Relaxed structures from a DFT study of interstitial Nb at the 1/2⟨111⟩ edge dislocation in Nb (Im-3m)

They can include metastable forms and reference structures, such as a clean host or a free molecule. Learned potentials proposed many of the starting structures, and made any amorphous part.

The defect in the dipole's cell (Nb415), relaxed in PBEsol with the first 233 atoms held:
415
Lattice="32.6508 0 0 0.5205 27.8185 -2.6723 0 0 8.0168" pbc="T T T"
Nb 3.41 17.716 -1.375
Nb 6.192 17.789 -1.361
Nb 11.879 22.409 -1.353
Nb 14.924 26.809 -1.356
Nb 11.954 26.943 -1.353
Nb 9.033 27.004 -1.351
Nb 8.995 17.804 -1.336
Nb 11.789 17.762 -1.32
Nb 6.155 22.422 -1.344
Nb 9.017 22.437 -1.348
Nb 3.171 26.859 -1.346
Nb 6.121 26.969 -1.348
Nb 3.302 5.685 -0.053
Nb 6.39 5.885 -0.086
Nb 15.481 1.141 0.003
Nb 3.584 1.307 -0.032
Nb 12.477 1.31 0.004
Nb 6.557 1.438 -0.029
Nb 9.505 1.443 -0.002
Nb 21.5 5.403 -0.008
Nb 24.36 5.384 -0.013
Nb 27.224 5.407 -0.016
Nb 18.624 5.462 0.002
Nb 30.104 5.469 -0.021
Nb 0.351 5.561 -0.037
Nb 15.724 5.557 0.021
Nb 12.765 5.692 0.037
Nb 21.573 10.046 -0.038
Nb 24.371 10.016 -0.019
Nb 27.172 10.042 0.006
Nb 18.805 10.137 -0.041
Nb 29.946 10.129 0.016
Nb 16.091 10.279 -0.03
Nb 32.67 10.267 0.012
Nb 2.693 10.448 0
Nb 13.425 10.468 -0.014
Nb 5.356 10.669 -0.003
Nb 10.761 10.688 -0.009
Nb 8.059 10.792 -0.005
Nb 2.559 15.285 -0.034
Nb 13.566 15.306 0.016
Nb 5.293 15.411 -0.029
Nb 10.831 15.423 0.014
Nb 8.061 15.461 -0.008
Nb 5.227 20.105 -0.019
Nb 8.063 20.132 -0.009
Nb 10.899 20.116 -0.001
Nb 13.72 20.061 -0.001
Nb 13.863 24.626 -0.031
Nb 5.172 24.683 -0.001
Nb 8.065 24.728 -0.011
Nb 10.952 24.707 -0.021
Nb 9.659 5.895 0.06
Nb 4.67 8.166 1.25
Nb 7.227 8.385 1.241
Nb 17.57 3.249 1.349
Nb 32.135 3.3 1.299
Nb 2.482 3.455 1.286
Nb 5.515 3.633 1.29
Nb 8.533 3.694 1.328
Nb 20.587 7.726 1.312
Nb 23.418 7.691 1.316
Nb 26.255 7.699 1.328
Nb 29.085 7.746 1.334
Nb 17.778 7.8 1.318
Nb 31.895 7.833 1.331
Nb 15.009 7.916 1.344
Nb 2.006 7.959 1.305
Nb 17.977 12.588 1.302
Nb 1.711 12.812 1.332
Nb 15.299 12.77 1.318
Nb 4.395 12.996 1.317
Nb 12.624 12.958 1.338
Nb 7.131 13.103 1.322
Nb 9.905 13.091 1.343
Nb 4.333 17.747 1.3
Nb 7.125 17.8 1.319
Nb 9.928 17.796 1.343
Nb 4.239 22.39 1.33
Nb 7.11 22.431 1.327
Nb 9.97 22.432 1.323
Nb 12.837 22.391 1.317
Nb 4.16 26.903 1.324
Nb 12.938 26.906 1.319
Nb 7.095 26.991 1.324
Nb 10.002 26.994 1.32
Nb 14.587 3.4 1.363
Nb 11.556 3.588 1.361
Nb 12.324 8.103 1.392
Nb 9.76 8.363 1.449
Nb 12.713 17.734 1.354
Nb 1.583 1.199 2.643
Nb 4.579 1.356 2.639
Nb 7.54 1.46 2.65
Nb 31.067 5.497 2.647
Nb 1.327 5.598 2.631
Nb 4.307 5.744 2.611
Nb 7.445 5.911 2.619
Nb 22.504 10.029 2.639
Nb 19.723 10.1 2.63
Nb 16.988 10.227 2.637
Nb 3.465 15.334 2.638
Nb 6.213 15.436 2.649
Nb 11.918 24.685 2.648
Nb 13.477 1.254 2.675
Nb 10.491 1.409 2.674
Nb 19.585 5.438 2.669
Nb 22.454 5.392 2.662
Nb 25.314 5.388 2.658
Nb 28.182 5.424 2.655
Nb 16.697 5.521 2.687
Nb 13.761 5.641 2.702
Nb 10.708 5.841 2.738
Nb 25.306 10.019 2.662
Nb 28.101 10.064 2.683
Nb 30.86 10.171 2.688
Nb 0.913 10.322 2.68
Nb 14.311 10.4 2.653
Nb 3.578 10.52 2.668
Nb 11.655 10.622 2.663
Nb 6.257 10.727 2.669
Nb 8.96 10.781 2.669
Nb 14.467 15.253 2.684
Nb 11.748 15.392 2.689
Nb 8.987 15.458 2.673
Nb 6.172 20.118 2.656
Nb 9.008 20.131 2.667
Nb 11.842 20.102 2.672
Nb 6.139 24.705 2.668
Nb 9.026 24.729 2.659
Nb 5.519 8.267 3.889
Nb 0.478 3.348 3.967
Nb 15.587 3.345 4.031
Nb 3.492 3.516 3.958
Nb 12.568 3.525 4.036
Nb 6.523 3.672 3.973
Nb 9.539 3.677 4.014
Nb 21.529 7.71 3.985
Nb 24.364 7.689 3.992
Nb 27.2 7.711 4.003
Nb 18.711 7.77 3.987
Nb 30.025 7.771 4.008
Nb 0.172 7.871 3.996
Nb 15.926 7.873 4.006
Nb 2.905 8.016 3.965
Nb 13.208 8.029 4.043
Nb 8.07 8.384 3.988
Nb 16.19 12.708 3.986
Nb 32.579 12.689 4.011
Nb 2.602 12.876 4
Nb 13.518 12.897 4.004
Nb 5.299 13.046 3.986
Nb 8.057 13.111 4.001
Nb 10.819 13.059 4.019
Nb 13.632 17.699 4.026
Nb 5.261 17.772 3.977
Nb 8.06 17.805 4
Nb 10.86 17.782 4.021
Nb 5.198 22.408 4.001
Nb 8.063 22.436 3.999
Nb 10.923 22.423 3.994
Nb 5.144 26.94 3.997
Nb 13.928 26.86 3.991
Nb 8.065 27.003 3.995
Nb 10.976 26.972 3.992
Nb 10.613 8.295 4.126
Nb 14.479 1.197 5.348
Nb 2.585 1.254 5.315
Nb 5.571 1.402 5.312
Nb 11.483 1.362 5.349
Nb 8.523 1.462 5.334
Nb 20.543 5.418 5.339
Nb 23.407 5.386 5.333
Nb 26.268 5.395 5.329
Nb 29.142 5.445 5.326
Nb 32.032 5.528 5.313
Nb 2.31 5.639 5.299
Nb 5.342 5.82 5.266
Nb 23.437 10.02 5.318
Nb 26.24 10.027 5.343
Nb 20.645 10.069 5.304
Nb 17.893 10.18 5.306
Nb 15.199 10.337 5.321
Nb 1.804 10.383 5.349
Nb 12.541 10.544 5.335
Nb 4.464 10.599 5.34
Nb 9.86 10.743 5.339
Nb 7.158 10.771 5.339
Nb 4.376 15.377 5.312
Nb 7.136 15.454 5.328
Nb 4.285 20.088 5.324
Nb 7.117 20.128 5.332
Nb 9.954 20.126 5.343
Nb 12.782 20.083 5.344
Nb 4.203 24.656 5.346
Nb 7.102 24.72 5.337
Nb 9.988 24.722 5.328
Nb 12.888 24.658 5.317
Nb 17.661 5.49 5.352
Nb 14.746 5.596 5.37
Nb 11.752 5.76 5.393
Nb 8.58 5.912 5.356
Nb 29.026 10.093 5.359
Nb 31.768 10.217 5.36
Nb 15.363 15.196 5.351
Nb 9.91 15.445 5.353
Nb 12.66 15.353 5.362
Nb 31.147 3.257 6.648
Nb 1.477 3.4 6.634
Nb 4.504 3.579 6.631
Nb 3.794 8.084 6.621
Nb 6.368 8.347 6.551
Nb 16.581 3.294 6.699
Nb 13.58 3.459 6.709
Nb 10.547 3.64 6.699
Nb 7.53 3.692 6.659
Nb 19.647 7.746 6.658
Nb 22.473 7.699 6.658
Nb 25.31 7.691 6.669
Nb 28.143 7.726 6.677
Nb 16.848 7.834 6.669
Nb 30.961 7.8 6.679
Nb 1.093 7.912 6.66
Nb 14.101 7.968 6.701
Nb 8.903 8.386 6.742
Nb 17.082 12.647 6.652
Nb 0.82 12.751 6.68
Nb 14.409 12.833 6.669
Nb 3.497 12.938 6.667
Nb 11.725 13.014 6.689
Nb 6.211 13.083 6.66
Nb 8.982 13.107 6.681
Nb 11.458 8.194 6.768
Nb 27.707 21.961 -1.484
Nb 25.298 17.027 -1.352
Nb 28.017 17.157 -1.379
Nb 30.678 17.372 -1.392
Nb 0.697 17.561 -1.394
Nb 30.312 22.147 -1.389
Nb 0.439 22.284 -1.374
Nb 3.29 22.37 -1.353
Nb 26.845 26.401 -1.354
Nb 29.838 26.564 -1.352
Nb 17.907 26.67 -1.351
Nb 32.841 26.727 -1.351
Nb 22.569 17.087 -1.331
Nb 19.892 17.277 -1.317
Nb 17.233 17.475 -1.31
Nb 14.536 17.646 -1.314
Nb 25.27 21.688 -1.333
Nb 20.29 22.074 -1.328
Nb 17.57 22.231 -1.335
Nb 14.739 22.338 -1.347
Nb 23.898 26.36 -1.346
Nb 20.91 26.5 -1.346
Nb 22.819 21.841 -1.229
Nb 29.611 19.742 -0.053
Nb 32.311 19.91 -0.057
Nb 24.36 0.819 -0.008
Nb 21.444 0.869 -0.002
Nb 27.27 0.874 -0.014
Nb 18.48 0.995 -0.004
Nb 30.232 1 -0.018
Nb 0.584 1.153 -0.027
Nb 24.38 14.697 -0.015
Nb 27.136 14.738 -0.009
Nb 21.631 14.769 -0.014
Nb 18.933 14.935 -0.004
Nb 29.838 14.904 -0.02
Nb 16.255 15.125 0.005
Nb 32.519 15.095 -0.03
Nb 24.379 19.348 -0.006
Nb 21.78 19.512 0.011
Nb 26.983 19.549 0.002
Nb 19.163 19.768 0.039
Nb 16.471 19.936 0.027
Nb 2.425 20.033 -0.042
Nb 25.917 24.134 0.016
Nb 28.957 24.317 -0.012
Nb 19.747 24.387 0.018
Nb 16.786 24.522 -0.011
Nb 31.964 24.48 -0.017
Nb 2.263 24.598 -0.011
Nb 22.79 24.208 0.054
Nb 20.507 3.15 1.336
Nb 23.4 3.098 1.325
Nb 26.281 3.114 1.317
Nb 29.186 3.188 1.308
Nb 20.695 12.441 1.299
Nb 23.45 12.359 1.311
Nb 26.222 12.369 1.333
Nb 28.974 12.465 1.346
Nb 31.684 12.624 1.341
Nb 23.504 17.065 1.34
Nb 26.211 17.062 1.3
Nb 28.875 17.253 1.279
Nb 31.548 17.454 1.276
Nb 1.596 17.622 1.282
Nb 28.152 22.044 1.31
Nb 31.156 22.207 1.305
Nb 1.384 22.317 1.306
Nb 15.692 22.309 1.341
Nb 24.87 26.393 1.323
Nb 21.902 26.46 1.327
Nb 27.82 26.45 1.316
Nb 18.896 26.621 1.325
Nb 30.833 26.612 1.32
Nb 1.19 26.771 1.321
Nb 15.903 26.772 1.319
Nb 20.794 17.231 1.358
Nb 18.126 17.425 1.368
Nb 15.445 17.598 1.362
Nb 21.485 22.048 1.408
Nb 18.555 22.2 1.368
Nb 24.585 21.93 1.453
Nb 25.328 0.832 2.65
Nb 28.254 0.913 2.649
Nb 31.232 1.05 2.649
Nb 30.736 14.973 2.648
Nb 0.767 15.162 2.637
Nb 22.7 19.507 2.638
Nb 30.505 19.818 2.598
Nb 0.584 19.958 2.609
Nb 3.362 20.062 2.638
Nb 26.905 24.187 2.632
Nb 29.977 24.363 2.63
Nb 32.965 24.525 2.649
Nb 14.818 24.598 2.649
Nb 22.423 0.842 2.658
Nb 19.476 0.947 2.662
Nb 16.48 1.097 2.671
Nb 22.546 14.745 2.652
Nb 25.294 14.701 2.662
Nb 28.033 14.801 2.663
Nb 19.833 14.884 2.661
Nb 17.151 15.067 2.675
Nb 25.273 19.446 2.672
Nb 27.86 19.597 2.654
Nb 20.088 19.741 2.702
Nb 17.386 19.897 2.704
Nb 14.632 20.022 2.685
Nb 23.83 24.157 2.692
Nb 20.761 24.303 2.682
Nb 17.76 24.474 2.661
Nb 3.243 24.634 2.666
Nb 29.782 17.32 3.948
Nb 32.454 17.511 3.944
Nb 26.144 21.94 3.902
Nb 29.226 22.114 3.901
Nb 32.132 22.251 3.947
Nb 21.474 3.127 4.006
Nb 24.359 3.103 3.994
Nb 27.245 3.13 3.988
Nb 18.556 3.214 4.017
Nb 30.163 3.221 3.979
Nb 21.605 12.405 3.972
Nb 24.371 12.352 3.992
Nb 27.141 12.39 4.011
Nb 18.877 12.532 3.972
Nb 29.881 12.514 4.016
Nb 24.373 17.037 4.01
Nb 27.088 17.117 3.964
Nb 21.693 17.165 4.027
Nb 19.028 17.365 4.033
Nb 16.346 17.546 4.035
Nb 2.506 17.669 3.959
Nb 22.585 21.96 3.99
Nb 19.53 22.15 3.989
Nb 2.337 22.346 3.978
Nb 16.642 22.274 4.002
Nb 13.781 22.367 3.994
Nb 22.918 26.405 4
Nb 25.863 26.397 3.992
Nb 28.844 26.514 3.986
Nb 19.916 26.554 3.996
Nb 16.907 26.717 3.992
Nb 31.849 26.677 3.99
Nb 2.188 26.823 3.995
Nb 27.981 24.286 5.249
Nb 23.393 0.829 5.333
Nb 20.465 0.908 5.34
Nb 26.294 0.852 5.326
Nb 17.483 1.047 5.345
Nb 29.238 0.955 5.32
Nb 32.231 1.101 5.315
Nb 23.45 14.702 5.327
Nb 26.213 14.716 5.336
Nb 20.731 14.821 5.33
Nb 28.947 14.839 5.324
Nb 18.045 15 5.341
Nb 31.632 15.029 5.314
Nb 1.664 15.22 5.31
Nb 26.197 19.36 5.335
Nb 23.594 19.467 5.315
Nb 28.783 19.626 5.28
Nb 31.427 19.852 5.269
Nb 1.503 19.996 5.29
Nb 24.846 24.097 5.317
Nb 21.78 24.253 5.325
Nb 18.762 24.426 5.323
Nb 30.985 24.442 5.299
Nb 1.282 24.569 5.325
Nb 15.805 24.556 5.322
Nb 20.974 19.653 5.352
Nb 18.297 19.837 5.365
Nb 15.562 19.979 5.36
Nb 19.781 12.478 6.644
Nb 22.44 3.108 6.674
Nb 25.32 3.107 6.665
Nb 19.534 3.178 6.685
Nb 28.214 3.158 6.656
Nb 22.523 12.375 6.651
Nb 25.298 12.353 6.67
Nb 28.063 12.419 6.686
Nb 30.786 12.56 6.687

The defect in the perfect supercell (Nb217), relaxed in PBEsol with the first 36 atoms held:
217
Lattice="22.6749 0 0 11.3375 20.8283 4.0084 0 0 8.0168" pbc="T T T"
Nb 14.172 0 0
Nb 15.117 0 2.672
Nb 15.117 9.257 2.672
Nb 12.282 13.886 2.672
Nb 15.117 13.886 2.672
Nb 17.951 13.886 2.672
Nb 14.172 2.314 4.008
Nb 14.172 6.943 4.008
Nb 14.172 11.571 4.008
Nb 22.675 16.2 4.008
Nb 25.509 16.2 4.008
Nb 28.344 16.2 4.008
Nb 10.393 13.886 5.345
Nb 13.227 13.886 5.345
Nb 16.061 13.886 5.345
Nb 18.896 13.886 5.345
Nb 24.565 18.514 5.345
Nb 27.399 18.514 5.345
Nb 12.282 11.571 6.681
Nb 15.117 11.571 6.681
Nb 23.62 16.2 6.681
Nb 26.454 16.2 6.681
Nb 29.288 16.2 6.681
Nb 14.172 9.257 8.017
Nb 11.338 13.886 8.017
Nb 14.172 13.886 8.017
Nb 17.006 13.886 8.017
Nb 25.509 18.514 8.017
Nb 13.227 11.571 9.353
Nb 16.061 11.571 9.353
Nb 21.73 16.2 9.353
Nb 24.565 16.2 9.353
Nb 27.399 16.2 9.353
Nb 30.233 16.2 9.353
Nb 23.62 18.514 10.689
Nb 26.454 18.514 10.689
Nb 2.835 0.017 0.011
Nb 3.58 4.622 0.909
Nb 1.884 2.253 1.272
Nb 13.232 2.309 1.335
Nb 16.047 2.302 1.335
Nb 18.845 2.285 1.331
Nb 21.657 2.256 1.304
Nb 10.421 6.969 1.349
Nb 7.641 2.257 1.393
Nb 10.422 2.287 1.351
Nb 7.642 6.997 1.385
Nb 4.86 7.055 1.435
Nb 4.859 2.191 1.452
Nb 23.571 4.635 2.313
Nb 20.701 4.631 2.633
Nb 20.756 9.295 2.637
Nb 23.61 9.289 2.628
Nb 9.501 4.627 2.714
Nb 12.298 4.629 2.669
Nb 15.111 4.628 2.673
Nb 17.908 4.63 2.668
Nb 6.651 9.308 2.714
Nb 9.479 9.292 2.698
Nb 12.296 9.273 2.674
Nb 17.927 9.281 2.657
Nb 26.472 9.287 2.694
Nb 9.45 13.895 2.68
Nb 29.286 13.899 2.682
Nb 6.757 4.625 2.768
Nb 4.055 4.612 3.281
Nb 22.623 2.263 3.916
Nb 22.62 7.003 3.903
Nb 2.836 2.202 4.035
Nb 8.562 2.278 4.047
Nb 11.366 2.296 4.012
Nb 16.98 2.299 4.005
Nb 19.787 2.282 3.974
Nb 8.56 6.976 4.043
Nb 11.366 6.96 4.012
Nb 16.981 6.959 4.005
Nb 19.786 6.979 3.97
Nb 25.511 7.054 3.988
Nb 8.513 11.593 4.031
Nb 11.347 11.587 4.017
Nb 16.996 11.588 4
Nb 19.833 11.594 3.984
Nb 22.672 11.598 3.973
Nb 25.513 11.569 4.003
Nb 28.352 11.594 4.035
Nb 11.344 16.195 4.007
Nb 14.172 16.204 4.011
Nb 17.003 16.192 4.02
Nb 19.84 16.191 4.021
Nb 31.181 16.195 4.003
Nb 17.049 20.772 4.05
Nb 19.88 20.787 4.036
Nb 22.693 20.806 4.019
Nb 5.728 2.254 4.116
Nb 5.724 6.995 4.103
Nb 24.287 4.644 4.744
Nb 21.588 4.633 5.25
Nb 10.44 4.627 5.349
Nb 13.234 4.629 5.343
Nb 16.047 4.628 5.348
Nb 18.846 4.631 5.303
Nb 13.237 9.266 5.345
Nb 16.052 9.273 5.34
Nb 18.868 9.293 5.318
Nb 21.697 9.315 5.294
Nb 24.552 9.289 5.312
Nb 21.733 13.897 5.334
Nb 24.568 13.89 5.343
Nb 27.397 13.895 5.345
Nb 10.389 18.497 5.32
Nb 13.225 18.513 5.34
Nb 30.226 18.496 5.331
Nb 7.648 4.627 5.384
Nb 7.593 9.292 5.378
Nb 10.421 9.279 5.357
Nb 27.416 9.286 5.376
Nb 30.233 13.896 5.354
Nb 16.065 18.498 5.374
Nb 18.904 18.483 5.376
Nb 21.74 18.494 5.359
Nb 4.778 4.622 5.708
Nb 23.489 2.203 6.586
Nb 20.705 2.262 6.633
Nb 20.707 7 6.626
Nb 23.49 7.066 6.569
Nb 32.091 20.795 6.65
Nb 6.689 2.247 6.725
Nb 9.502 2.281 6.688
Nb 12.3 2.299 6.682
Nb 15.114 2.309 6.681
Nb 17.925 2.289 6.668
Nb 15.113 6.948 6.681
Nb 6.691 7.003 6.715
Nb 9.502 6.974 6.686
Nb 12.299 6.958 6.681
Nb 17.925 6.969 6.666
Nb 26.466 7.006 6.75
Nb 6.62 11.592 6.708
Nb 9.457 11.591 6.697
Nb 17.943 11.59 6.669
Nb 20.78 11.6 6.653
Nb 23.62 11.586 6.653
Nb 26.459 11.573 6.688
Nb 9.449 16.192 6.675
Nb 12.285 16.191 6.682
Nb 15.114 16.196 6.683
Nb 17.95 16.186 6.695
Nb 20.788 16.192 6.688
Nb 12.269 20.8 6.652
Nb 15.133 20.796 6.717
Nb 17.988 20.769 6.734
Nb 20.816 20.791 6.709
Nb 23.634 20.812 6.685
Nb 29.263 20.808 6.668
Nb 3.795 2.247 6.779
Nb 24.772 4.637 7.114
Nb 22.318 4.633 7.932
Nb 8.627 4.628 8.041
Nb 11.37 4.629 8.015
Nb 14.172 4.629 8.017
Nb 16.976 4.628 8.018
Nb 19.722 4.63 7.993
Nb 25.513 9.241 8.01
Nb 5.713 9.304 8.041
Nb 8.543 9.297 8.042
Nb 11.355 9.279 8.023
Nb 16.99 9.279 8.006
Nb 19.804 9.297 7.991
Nb 22.636 9.312 7.979
Nb 8.502 13.896 8.028
Nb 19.843 13.89 8.01
Nb 22.681 13.892 8.007
Nb 25.511 13.882 8.016
Nb 28.34 13.894 8.021
Nb 11.331 18.493 7.993
Nb 14.172 18.517 8.024
Nb 19.85 18.49 8.043
Nb 22.686 18.498 8.025
Nb 28.334 18.499 8.009
Nb 31.169 18.495 7.997
Nb 6.033 4.624 8.102
Nb 17.011 18.486 8.055
Nb 18.846 6.975 9.346
Nb 21.659 7.009 9.31
Nb 24.554 7.011 9.26
Nb 18.889 11.591 9.337
Nb 21.729 11.593 9.323
Nb 24.569 11.573 9.334
Nb 10.398 16.191 9.347
Nb 13.213 20.8 9.335
Nb 30.205 20.795 9.329
Nb 33.034 20.78 9.314
Nb 13.231 6.948 9.352
Nb 16.047 6.955 9.351
Nb 7.569 11.602 9.38
Nb 10.402 11.592 9.366
Nb 27.407 11.585 9.37
Nb 13.232 16.197 9.357
Nb 16.06 16.191 9.36
Nb 18.895 16.189 9.365
Nb 16.076 20.796 9.401
Nb 18.928 20.789 9.391
Nb 21.758 20.803 9.369
Nb 24.575 20.819 9.353
Nb 27.39 20.813 9.352
Nb 20.787 13.895 10.68
Nb 23.623 13.894 10.683
Nb 26.451 13.89 10.687
Nb 12.277 18.503 10.674
Nb 15.116 18.513 10.711
Nb 17.954 18.491 10.722
Nb 20.793 18.494 10.707
Nb 29.28 18.495 10.678
Nb 32.116 18.487 10.665
Nb 28.328 20.807 12.02
Nb 31.141 20.79 12.002
Nb 33.973 20.784 12.004

The defect in the perfect supercell (Nb217), relaxed in PBEsol with the first 40 atoms held:
217
Lattice="22.6749 0 0 11.3375 20.8283 4.0084 0 0 8.0168" pbc="T T T"
Nb 14.172 0 0
Nb 15.117 0 2.672
Nb 15.117 9.257 2.672
Nb 9.448 13.886 2.672
Nb 12.282 13.886 2.672
Nb 15.117 13.886 2.672
Nb 17.951 13.886 2.672
Nb 14.172 2.314 4.008
Nb 14.172 6.943 4.008
Nb 14.172 11.571 4.008
Nb 22.675 16.2 4.008
Nb 25.509 16.2 4.008
Nb 28.344 16.2 4.008
Nb 13.227 0 5.345
Nb 13.227 9.257 5.345
Nb 10.393 13.886 5.345
Nb 13.227 13.886 5.345
Nb 16.061 13.886 5.345
Nb 18.896 13.886 5.345
Nb 24.565 18.514 5.345
Nb 27.399 18.514 5.345
Nb 12.282 11.571 6.681
Nb 15.117 11.571 6.681
Nb 20.785 16.2 6.681
Nb 23.62 16.2 6.681
Nb 26.454 16.2 6.681
Nb 29.288 16.2 6.681
Nb 14.172 9.257 8.017
Nb 11.338 13.886 8.017
Nb 14.172 13.886 8.017
Nb 17.006 13.886 8.017
Nb 25.509 18.514 8.017
Nb 13.227 11.571 9.353
Nb 16.061 11.571 9.353
Nb 21.73 16.2 9.353
Nb 24.565 16.2 9.353
Nb 27.399 16.2 9.353
Nb 30.233 16.2 9.353
Nb 23.62 18.514 10.689
Nb 26.454 18.514 10.689
Nb 4.842 2.2 1.321
Nb 1.866 2.312 1.331
Nb 7.62 2.296 1.29
Nb 10.417 2.308 1.311
Nb 13.234 2.318 1.328
Nb 16.052 2.309 1.342
Nb 16.049 6.938 1.347
Nb 4.734 6.96 1.34
Nb 18.873 2.295 1.354
Nb 21.689 2.284 1.371
Nb 18.863 6.958 1.374
Nb 21.678 6.969 1.388
Nb 24.434 7.517 1.713
Nb 3.796 4.617 2.631
Nb 12.295 0 2.66
Nb 6.661 4.636 2.656
Nb 9.479 4.636 2.652
Nb 12.292 4.632 2.664
Nb 15.114 4.627 2.677
Nb 17.934 4.625 2.701
Nb 20.735 4.638 2.719
Nb 6.641 9.27 2.678
Nb 9.458 9.268 2.674
Nb 12.292 9.263 2.671
Nb 17.918 9.27 2.696
Nb 20.706 9.296 2.715
Nb 26.501 9.332 2.727
Nb 26.472 13.916 2.685
Nb 29.302 13.894 2.681
Nb 23.523 4.652 2.784
Nb 23.521 9.511 2.834
Nb 2.817 2.295 3.858
Nb 5.729 2.278 3.938
Nb 8.551 2.296 3.965
Nb 11.358 2.312 3.989
Nb 16.985 2.307 4.014
Nb 19.814 2.303 4.024
Nb 22.659 2.285 4.032
Nb 16.986 6.945 4.028
Nb 5.685 6.972 3.985
Nb 8.53 6.955 3.993
Nb 11.358 6.95 4.002
Nb 8.517 11.582 4.017
Nb 11.345 11.576 4.009
Nb 16.991 11.582 4.018
Nb 19.804 11.586 4.028
Nb 25.532 11.616 4.045
Nb 28.369 11.584 4.02
Nb 11.322 16.193 3.998
Nb 14.166 16.173 3.993
Nb 17.016 16.174 4.004
Nb 19.85 16.196 4.006
Nb 31.172 16.199 4.006
Nb 14.155 20.709 3.999
Nb 28.331 20.818 4.008
Nb 31.162 20.811 4.007
Nb 19.793 6.962 4.051
Nb 22.614 6.98 4.079
Nb 22.634 11.658 4.059
Nb 25.527 6.963 4.159
Nb 4.82 4.606 5.232
Nb 7.609 4.619 5.298
Nb 10.41 4.633 5.315
Nb 13.231 4.63 5.339
Nb 7.579 9.26 5.347
Nb 10.407 9.262 5.345
Nb 10.373 18.512 5.335
Nb 13.208 18.476 5.315
Nb 16.07 18.471 5.31
Nb 18.926 18.496 5.327
Nb 21.752 18.505 5.334
Nb 30.224 18.512 5.338
Nb 16.052 4.626 5.352
Nb 18.864 4.621 5.364
Nb 21.682 4.622 5.36
Nb 24.547 4.641 5.386
Nb 16.049 9.257 5.357
Nb 18.856 9.27 5.375
Nb 21.683 9.284 5.391
Nb 24.572 9.326 5.425
Nb 27.419 9.289 5.37
Nb 7.566 13.89 5.351
Nb 21.724 13.905 5.354
Nb 24.575 13.898 5.355
Nb 27.416 13.897 5.355
Nb 3.911 1.742 6.304
Nb 6.667 2.288 6.629
Nb 9.481 2.3 6.642
Nb 6.655 6.974 6.646
Nb 15.109 20.76 6.599
Nb 17.999 20.802 6.634
Nb 12.295 2.319 6.669
Nb 15.112 2.312 6.684
Nb 17.93 2.292 6.683
Nb 20.751 2.29 6.692
Nb 23.609 2.297 6.677
Nb 3.803 6.945 6.686
Nb 12.291 6.948 6.675
Nb 15.11 6.939 6.688
Nb 17.927 6.949 6.706
Nb 9.47 6.962 6.663
Nb 20.724 6.961 6.726
Nb 23.501 7.057 6.696
Nb 6.634 11.574 6.691
Nb 9.457 11.574 6.688
Nb 17.93 11.58 6.691
Nb 20.755 11.59 6.698
Nb 23.611 11.615 6.715
Nb 26.473 11.611 6.711
Nb 9.44 16.195 6.674
Nb 12.265 16.189 6.67
Nb 15.106 16.188 6.67
Nb 17.957 16.181 6.672
Nb 12.262 20.796 6.655
Nb 20.826 20.815 6.65
Nb 29.274 20.823 6.681
Nb 32.103 20.826 6.678
Nb 3.487 3.762 7.523
Nb 8.584 4.634 7.989
Nb 11.349 4.638 8.003
Nb 14.172 4.629 8.017
Nb 16.995 4.62 8.031
Nb 19.759 4.624 8.044
Nb 22.432 4.558 8.014
Nb 5.911 4.698 8.019
Nb 5.676 9.268 8.03
Nb 8.52 9.274 8.018
Nb 11.35 9.267 8.017
Nb 16.991 9.262 8.032
Nb 19.798 9.279 8.049
Nb 25.526 9.378 8.026
Nb 8.509 13.887 8.019
Nb 19.831 13.89 8.019
Nb 22.665 13.912 8.021
Nb 25.516 13.913 8.032
Nb 28.359 13.893 8.027
Nb 17.047 18.428 7.967
Nb 11.312 18.502 8.006
Nb 14.149 18.471 7.98
Nb 19.877 18.5 7.997
Nb 22.69 18.504 8.008
Nb 28.336 18.51 8.016
Nb 31.164 18.504 8.008
Nb 22.621 9.334 8.056
Nb 24.855 5.497 8.511
Nb 16.16 20.575 9.191
Nb 13.232 6.945 9.35
Nb 7.593 6.967 9.342
Nb 10.379 16.191 9.344
Nb 13.21 16.17 9.34
Nb 13.18 20.754 9.298
Nb 18.975 20.79 9.31
Nb 21.763 20.816 9.329
Nb 33.04 20.815 9.347
Nb 10.414 6.966 9.35
Nb 7.575 11.582 9.359
Nb 10.401 11.577 9.357
Nb 18.867 11.585 9.365
Nb 21.691 11.616 9.359
Nb 27.423 11.619 9.367
Nb 24.577 11.659 9.369
Nb 16.058 16.172 9.351
Nb 18.908 16.188 9.353
Nb 27.389 20.823 9.354
Nb 30.223 20.818 9.352
Nb 20.773 13.898 10.689
Nb 23.623 13.914 10.691
Nb 15.105 18.427 10.673
Nb 12.258 18.467 10.675
Nb 17.99 18.47 10.683
Nb 20.814 18.5 10.677
Nb 29.28 18.508 10.685
Nb 32.106 18.503 10.683
Nb 11.33 20.817 12.012
Nb 17.06 20.752 11.986
Nb 19.883 20.807 11.992
Nb 22.691 20.824 12.01
